- CsC$_8$ (cesium carbide) (space group P6/mmm): r²SCAN visible transmittance T$_{vis}$ at a film thickness of 10 nm 95 %, hyperbolic bandwidth 0.87 eV, mean imaginary dielectric constant ε₂ due to interband transitions at wavelengths of 800 to 2500 nm 4.3
- Ti$_2$V$_4$C$_3$P$_3$ (space group C2/c): r²SCAN 450 nm reflectance 45 %, 550 nm reflectance 49 %, 633 nm reflectance 52 %, 650 nm reflectance 52 %
- La$_5$AlTe$_4$ (lanthanum aluminum telluride) (space group I4/m): r²SCAN+rVV10 450 nm reflectance 20 %, 550 nm reflectance 31 %, 633 nm reflectance 34 %, 650 nm reflectance 35 %
- Sr$_2$RhF$_8$ (strontium rhodium fluoride) (space group C2/m): HSE06 computed E$_{gap}$ 2.30 eV
- BaAg$_2$GeTe$_4$ (space group I222): r²SCAN+rVV10 wavelength of the dip in R(λ) 430 nm, reflectance at the local minimum of the reflection spectrum 31 %
- In2SnTeO8 (space group Cmmm): r²SCAN shifted to the HSE06 gap refractive index at 589 nm for light polarized along a 2.01, n$_b$(589 nm) 1.96, refractive index n$_c$ at 589 nm 2.05
- Na4CuO3 (space group Cc): r²SCAN first-neighbor distance r(Cu–O) 1.84 Å, first-neighbor distance r(Na–O) 2.21 Å
- Ti5Nb5P6 (space group Amm2): r²SCAN hyperbolic bandwidth 0.00 eV, mean imaginary dielectric constant ε₂ due to interband transitions at wavelengths of 800 to 2500 nm 49
- Mg$_4$NiO$_4$(OH)$_2$ (space group P$\bar{3}$m1): r²SCAN+U+rVV10 V/N 8.7 Å³ per atom
- Zr3MoMn8 (space group P1): r²SCAN stiffness coefficient c$_{11}$ 182 GPa, stiffness coefficient c$_{12}$ 39.3 GPa, stiffness coefficient c$_{13}$ 39.5 GPa, stiffness coefficient c$_{22}$ 196 GPa, stiffness coefficient c$_{23}$ 33.3 GPa, stiffness coefficient c$_{33}$ 194 GPa
- YScPd$_{14}$ intermetallic (space group P4/mmm): r²SCAN optical dielectric constant (real part, 633 nm) -2.8, imaginary part of the relative permittivity at 633 nm 19
- Y$_6$Pt$_5$Ag intermetallic (space group Immm): r²SCAN E$_{form}$ -1.13 eV atom⁻¹
- Y$_3$Zn$_2$Si$_4$ (yttrium zinc silicide) (space group C2/m): r²SCAN stiffness coefficient c$_{11}$ 183 GPa, stiffness coefficient c$_{12}$ 54.3 GPa, stiffness coefficient c$_{13}$ 41.1 GPa, stiffness coefficient c$_{22}$ 207 GPa, stiffness coefficient c$_{23}$ 58.3 GPa, stiffness coefficient c$_{33}$ 201 GPa
- Mg$_2$Ag$_8$Zn intermetallic (space group Imm2): r²SCAN σ$_{abs}$/V for a small spherical nanoparticle in water at λ = 400–700 nm 29 μm²/μm³, σ$_{abs}$/V for a small spherical nanoparticle in water at λ = 700–1350 nm 1.5 μm²/μm³
- Tl3CeBi2Se6 (space group C2/m, No. 12): r²SCAN+rVV10 hull distance 2 meV atom⁻¹, cohesive energy 3.59 eV atom⁻¹, mass density 7.59 g/cm^3, formation enthalpy with spin-orbit coupling -0.777 eV atom⁻¹
- Sr$_3$AlTi$_2$O$_9$ (strontium aluminum titanium oxide) (space group P$\bar{3}$m1): r²SCAN E$_{form}$ -3.26 eV atom⁻¹